freestanding MgO thin film with (100) surfaces and 8 cation layers derived from the Fm-3m rocksalt structure, 2×2 cell, with 4 HF taken up on each face per 35 Å² cell | r2SCAN+rVV10 (remark: not checked against measurements; it may have no barrier to the lower form; only metastable) | surface stress along the 5.92 Å cell edge (tensile positive): -0.49 N/m | surface stress τ transverse to the 5.92 Å unit-cell edge (τ > 0 tensile): 1.02 N/m | magnitude of the surface shear stress along the 5.92 Å cell edge: 0.31 N/m